First-principles data

Task: estimate the r2SCAN meta-GGA result for a (110)-oriented Sr5W3O14 surface [Cc].
Answer: surface energy per unit area 1.02 J/m^2